CaPd₆In₆ in C2/m, neutral Ca on the In site (6-fold site), 26-atom cell / rev-vdW-DF2 / DOS near EF (about ±0.4 eV): 0.467 states/eV per atom
Ti2Ni in Fd-3m, Lu substituting for Ti (14-fold site), 1 in 16 / HSE06 / DOS near EF (about ±0.4 eV): 0.639 states/eV per atom
TiTa₂Nb₅C₄ in P3m1, Mn-for-Ti substitution, 1 in 4 / r²SCAN+rVV10 / DOS near EF (about ±0.4 eV): 0.430 states/eV per atom / spin polarisation near the Fermi level: 0.31 % / total magnetic moment per cell: 1.604 Bohr magnetons / largest on-site spin moment: 3.064 Bohr magnetons
Au₇In₆Sn₂ in R3, Sb-for-Sn substitution (10-fold site), 1 in 4 / r2SCAN / DOS near EF (about ±0.4 eV): 0.353 states/eV per atom